With r2SCAN ΔSCF, we obtain for an O atom (neighbours Zn at 1.94 Å (which has 4 O), Zn at 1.97 Å (5 O), Zn at 1.99 Å (4 O), Zn at 2.06 Å (4 O)) in amorphous gallium-zinc oxide (1:5 Ga:Zn) (quenched structure 6, no defects) (remark: not checked against measurements; a learned potential made the glass) an O 1s core-level shift (CLS) from the mean O binding energy in the pristine film of 0.05 eV. With r2SCAN ΔSCF, we obtain for an O atom (neighbours Ga at 1.88 Å (which has 4 O), In at 2.09 Å (5 O), In at 2.13 Å (5 O); 2.59 Å from the defect) at an O vacancy (charge +2; the missing O was bonded to 4 In; nearest metals In at 2.1 Å, In at 2.2 Å, In at 2.4 Å, In at 2.7 Å and In at 3.2 Å) in amorphous indium-gallium oxide (2:1 In:Ga) (remark: not checked against measurements; a learned potential made the glass; without the cell's charged background, about 0.2 eV higher per unit of positive charge) an O 1s core-level shift (CLS) from the mean O binding energy in the pristine film of 0.34 eV. Calculations on an O atom (bonded to 2 Zn at 1.87 to 1.92 Å and 1 In at 2.03 Å; 2.5 Å from the defect's centre; 0.4 Å into the amorphous InGaZnO4 from the interface) at an O vacancy (charge +2; 2.4 Å into the amorphous InGaZnO4 from the interface) in a stack of bilayer of a-HfO2 on top of a-InGaZnO4 with HSE06 ΔSCF (remark: atoms' shifts narrowly missed their lab check; one small model of the interface; includes a wider rearrangement of the stack; atoms move off their sites) yield a core-level shift (CLS) of O 1s from its mean binding energy inside the pristine (defect-free) amorphous InGaZnO4 of -0.18 eV. With HSE06 ΔSCF, we obtain for an O atom (bonded to 3 Ga at 1.87 to 1.95 Å; 3.5 Å from the defect's centre; 3.9 Å into the amorphous InGaZnO4 from the interface) at N on O's site with added H (charge 0; 0.7 Å into the amorphous InGaZnO4 from the interface) in a stack of amorphous Al2O3 on amorphous InGaZnO4 (remark: atoms' shifts narrowly missed their lab check; one small model of the interface; includes a wider rearrangement of the stack) a core-level shift (CLS) of O 1s from its mean binding energy inside the pristine (defect-free) amorphous InGaZnO4 of 0.51 eV. With PBEsol ΔSCF on r2SCAN geometries, we obtain for a H interstitial defect neighboring a Ga substitutional on Ge in rutile GeO2 (charge 0, atom: O with 2 Ge at 1.86 Å and 1 Ga at 1.94 Å, 1.9 Å from the defect) (remark: such values missed their lab check) an O 1s BE shift vs. pristine crystal of -0.44 eV. Calculations on an O atom (neighbours Ga at 1.84 Å (which has 4 O), Zn at 1.89 Å (4 O), Zn at 1.92 Å (4 O); H at 2.26 Å; 2.26 Å from the defect) at interstitial H (charge -1; as H on metal; nearest metals Ga at 1.5 Å, Ga at 2.6 Å, Zn at 2.9 Å, Zn at 3.0 Å and Ga at 3.1 Å) in amorphous gallium-zinc oxide (1:2 Ga:Zn) with HSE06 ΔSCF on r2SCAN geometries (remark: not checked against measurements; a learned potential made the glass; usually not the lowest form at this charge; includes a lasting rearrangement of the glass; without the cell's charged background, about 0.2 eV higher per unit of positive charge) yield an O 1s core-level shift (CLS) from the mean O binding energy in the pristine film of -0.48 eV. With r2SCAN ΔSCF, we obtain for an O atom (neighbours Zn at 2.02 Å (which has 4 O), In at 2.08 Å (5 O), In at 2.09 Å (6 O); 2.38 Å from the defect) at interstitial H (charge -1; as H on metal; nearest metals In at 1.8 Å, Zn at 2.0 Å, In at 2.6 Å, Ga at 3.0 Å and Ga at 3.2 Å) in amorphous phase of In-Ga-Zn-O with 4:1:1 cation stoichiometry (remark: not checked against measurements; a learned potential made the glass; usually not the lowest form at this charge; without the cell's charged background, about 0.2 eV higher per unit of positive charge) an O 1s core-level shift (CLS) from the mean O binding energy in the pristine film of -0.73 eV. With HSE06 ΔSCF on r2SCAN geometries, we obtain for an O atom (neighbours In at 2.16 Å (which has 5 O), In at 2.16 Å (6 O), In at 2.22 Å (5 O), In at 2.41 Å (6 O); 2.7 Å from the defect) at interstitial H (charge -1; as H on metal; nearest metals In at 1.9 Å, In at 1.9 Å, In at 2.5 Å, In at 3.1 Å and In at 3.4 Å) in amorphous indium-zinc oxide (2:1 In:Zn) (remark: not checked against measurements; a learned potential made the glass; the structure isn't a minimum in HSE06; usually not the lowest form at this charge; includes a lasting rearrangement of the glass; without the cell's charged background, about 0.2 eV higher per unit of positive charge) an O 1s core-level shift (CLS) from the mean O binding energy in the pristine film of -0.50 eV. With HSE06 ΔSCF on r2SCAN+rVV10 geometries, we obtain for an O atom (bonded to O, and to Ga of the surface) of intact adsorbed O3 on bare GaN(10-10) (coverage 1.01 per nm²) (remark: not checked against measurements; at best metastable, as a reacted form is lower; less sure, as electrons probably drifted into a level that the hole pulls down) an O 1s BE shift (reference: O attached to O in O3 vapor) of -5.11 eV. Calculations on an O atom (neighbours Zn at 1.89 Å (which has 3 O), Zn at 1.96 Å (4 O), Zn at 2.00 Å (4 O), Zn at 2.04 Å (4 O); 2.74 Å from the defect) at an O vacancy (charge +2; the missing O was bonded to 1 In and 3 Zn; nearest metals Zn at 2.0 Å, Zn at 2.5 Å, In at 2.5 Å, Zn at 2.9 Å and Zn at 3.2 Å) in a-InGaZnO4 at a low density of 4.75 g/cm³ with HSE06 ΔSCF on r2SCAN geometries (remark: not checked against measurements; a learned potential made the glass; without the cell's charged background, about 0.2 eV higher per unit of positive charge) yield an O 1s core-level shift (CLS) from the mean O binding energy in the pristine film of 0.06 eV. Calculations on an O atom (neighbours Zn at 1.99 Å (which has 4 O), Zn at 2.07 Å (4 O), In at 2.10 Å (5 O), In at 2.11 Å (5 O)) in amorphous In-Zn oxide (In:Zn = 1:2) (defect-free, quenched sample 6) with LAK ΔSCF on r2SCAN geometries (remark: not checked against measurements; a learned potential made the glass) yield an O 1s core-level shift (CLS) from the mean O binding energy in the pristine film of 0.27 eV. With r2SCAN ΔSCF on r2SCAN+rVV10 geometries, we obtain for an O atom (bonded to C and Si, and to Si of the surface; O-C 1.49 Å, O-Si 1.85 Å, O-surface Si 1.75 Å) of intact adsorbed Si(OEt)4 on bare β-Si3N4(0001) (coverage 0.67 per nm²) (remark: not checked against measurements; the surface is metastable, as it has a lower form; partly dissociated, with a bond stretched by over 18%) an O 1s binding energy minus that of O attached to C and Si in gas-phase Si(OC2H5)4 of 1.61 eV, an initial-state part of the O 1s shift (relative to O bonded to C and Si in gaseous Si(OEt)4) of 3.11 eV and a final-state (screening) part of the O 1s shift (relative to O bonded to C and Si in gaseous Si(OEt)4) of -1.50 eV. Calculations on an O atom (neighbours Ga at 1.83 Å (which has 4 O), Ga at 1.89 Å (4 O), Ga at 1.94 Å (5 O)) in amorphous Ga2O3 (defect-free, quenched sample 6) with HSE06 ΔSCF on r2SCAN geometries (remark: not checked against measurements; a learned potential made the glass) yield an O 1s core-level shift (CLS) from the mean O binding energy in the pristine film of 0.45 eV. With PBEsol ΔSCF on HSE06 geometries, we obtain for an O atom (bonded to 1 Si at 1.55 Å; 0.0 Å from the defect's centre; 0.8 Å into the amorphous SiO2 from the interface) at an O dangling bond (backed by one Si) (charge -1; 0.8 Å into the amorphous SiO2 from the interface) in a stack of (111)Si/SiO2 structure (model no. 2) (remark: atoms' shifts narrowly missed their lab check; one small model of the interface) a core-level shift (CLS) of O 1s from its mean binding energy inside the pristine (defect-free) amorphous SiO2 of -5.15 eV, an initial-state component of the O 1s binding-energy shift, referenced to the average peak position inside the pristine a-SiO2 of -3.08 eV and a total minus initial-state O 1s BE shift, both measured from the mean line inside the amorphous SiO2 with the defect absent of -2.07 eV. With HSE06 ΔSCF, we obtain for an O atom (bonded to 2 Si at 1.61 Å with an angle of 148°; 3.3 Å from the defect's centre; 0.8 Å into the amorphous SiO2 from the interface) at a Si dangling bond (backed by two Si and one Ge, a model of the Pb1 centre) (charge 0; spin moment 1 μB; 1.0 Å into the Si0.5Ge0.5 from the interface) in a stack of SiO2 on Si0.5Ge0.5(001) biaxially strained to the Si lattice constant (remark: atoms' shifts narrowly missed their lab check; one small model of the interface; the alloy is an ordered stand-in; the mean of any spin-split line) a core-level shift (CLS) of O 1s from its mean binding energy inside the pristine (defect-free) amorphous SiO2 of -0.70 eV. With HSE06 ΔSCF, we obtain for an O atom (bonded to 4 Al at 1.82 to 2.04 Å; 4.3 Å from the defect's centre; 5.4 Å into the amorphous Al2O3 from the interface) at an O vacancy (charge +2; 3.7 Å into the amorphous Al2O3 from the interface) in a stack of bilayer of a-Al2O3 on top of a-SiO2 (remark: atoms' shifts narrowly missed their lab check; one small model of the interface; includes a wider rearrangement of the stack) a ΔE_B(O 1s) relative to the same atom in the defect-free system of 1.39 eV. Calculations on Ga on Al's site next to La on Al's site in alpha-Al2O3 (R-3c) (charge -2, atom: O with 2 Al at 1.77 to 1.86 Å and 1 La at 2.10 Å, 2.1 Å from the defect) with HSE06 ΔSCF on r2SCAN geometries (remark: such values missed their lab check) yield an O 1s BE shift vs. pristine crystal of -2.50 eV. With HSE06 ΔSCF, we obtain for an O atom (bonded to 2 Si at 1.65 to 1.66 Å with an angle of 144°; 6.9 Å from the defect's centre; 0.1 Å into the Si from the Si/SiO2 interface at the channel's upper face) at interstitial H (charge -1; 2.7 Å into the amorphous SiO2 from the SiO2/ZrO2 interface nearest the channel's upper face) in a stack of ZrO2 on Si(001) with an interfacial SiO2 layer (remark: atoms' shifts narrowly missed their lab check; one small model of the interface; includes this model's interface dipole) an O 1s core-level shift (CLS) referenced to the mean binding energy within the a-SiO2 on the channel's upper side in the absence of the defect of -1.05 eV. Calculations on an O atom (bonded to 3 Al at 1.76 to 1.83 Å; 2.5 Å from the defect's centre; 3.3 Å into the amorphous Al2O3 from the electrode's outer plane) at an O vacancy (3.7 Å into the amorphous Al2O3 from the electrode's outer plane) in a stack of amorphous Al2O3 sandwiched between Mo(110) electrodes with 6.2 additional O atoms/nm² with PBEsol ΔSCF on r2SCAN geometries (remark: atoms' shifts narrowly missed their lab check; one small model of the interface; the stack has a lower, rebuilt form; the shift's zero is unsure by a few tenths of an eV) yield a ΔE_B(O 1s) relative to the mean E_B 3 to 5.5 Å from the metal in amorphous Al2O3 without the defect of 0.15 eV, an initial-state contribution to the O 1s core-level shift relative to the average line 3 to 5.5 Å from the metal in defect-free amorphous Al2O3 of 0.32 eV and a final-state component of the O 1s CLS vs. the mean line in defect-free a-Al2O3 at 3–5.5 Å from the metal of -0.17 eV. With r2SCAN ΔSCF, we obtain for an O atom (neighbours Ga at 1.82 Å (which has 4 O), Zn at 1.99 Å (4 O), In at 2.10 Å (5 O); 2.57 Å from the defect) at an O vacancy (charge +2; the missing O was bonded to 2 In and 1 Ga; nearest metals In at 1.4 Å, In at 2.5 Å, Zn at 2.9 Å, Ga at 3.0 Å and Zn at 3.3 Å) in amorphous phase of In-Ga-Zn-O with 5:1:3 cation stoichiometry (remark: not checked against measurements; a learned potential made the glass; includes a lasting rearrangement of the glass; without the cell's charged background, about 0.2 eV higher per unit of positive charge) an O 1s core-level shift (CLS) from the mean O binding energy in the pristine film of 0.17 eV. With HSE06 ΔSCF, we obtain for an O atom (bonded to 2 Si at 1.61 to 1.65 Å with an angle of 138°; 3.3 Å from the defect's centre; 0.4 Å into the amorphous SiO2 from the interface) at a Si dangling bond (backed by three Si, a centre of the Pb family) (charge 0; spin moment 1 μB; 1.0 Å into the Si0.75Ge0.25 from the interface) in a stack of SiO2 on Si0.75Ge0.25(110) strained to Si (remark: atoms' shifts narrowly missed their lab check; one small model of the interface; the mean of any spin-split line) a ΔE_B(O 1s) relative to the same atom in the defect-free system of 0.00 eV. With HSE06 ΔSCF, we obtain for an O atom (bonded to 1 H at 0.98 Å, 1 Ga at 2.11 Å, 1 In at 2.24 Å and 1 Hf at 2.33 Å; bonded to the added H; 1.9 Å into the amorphous In3GaZn2O8 from the interface) at N on O's site with added H (charge +5; spin moment 1 μB; 1.8 Å into the amorphous In3GaZn2O8 from the interface) in a stack of bilayer of a-HfO2 on top of a-In3GaZn2O8 (remark: atoms' shifts narrowly missed their lab check; one small model of the interface; the mean of any spin-split line; includes a wider rearrangement of the stack; atoms move off their sites) a core-level shift (CLS) of O 1s from its mean binding energy inside the pristine (defect-free) amorphous In3GaZn2O8 of 2.32 eV. Calculations on an added O atom (bonded to 2 Ti at 1.81 to 1.82 Å with an angle of 102°; 1.8 Å into the amorphous Ta2O5 from the electrode's outer plane) at interstitial O (1.8 Å into the amorphous Ta2O5 from the electrode's outer plane) in a stack of TiN(001)/a-Ta2O5/TiN(001) MIM structure with 5.2 added oxygen atoms per nm² with LAK ΔSCF on r2SCAN geometries (remark: atoms' shifts narrowly missed their lab check; one small model of the interface; includes a wider rearrangement of the stack; atoms move off their sites; the shift's zero is unsure by a few tenths of an eV) yield a ΔE_B(O 1s) relative to the mean E_B 3 to 5.5 Å from the metal in amorphous Ta2O5 without the defect of -0.98 eV. With r2SCAN ΔSCF, we obtain for an O atom (neighbours Zn at 1.96 Å (which has 4 O), Zn at 1.99 Å (3 O), Zn at 2.05 Å (4 O), In at 2.08 Å (6 O); 2.52 Å from the defect) at an O vacancy with one H 2.1 Å away (charge -1; as H on metal; the missing O was bonded to 2 Ga and 1 Zn; the metals nearest to the vacant site are Ga at 1.4 Å, Ga at 1.4 Å, Zn at 2.1 Å, In at 3.1 Å and Zn at 3.1 Å) in amorphous phase of In-Ga-Zn-O with 1:1:2 cation stoichiometry (remark: not checked against measurements; a learned potential made the glass; metals trap two of the electrons, and in HSE06 such forms are almost never as stable as charge +1; without the cell's charged background, about 0.2 eV higher per unit of positive charge) an O 1s core-level shift (CLS) from the mean O binding energy in the pristine film of -0.98 eV.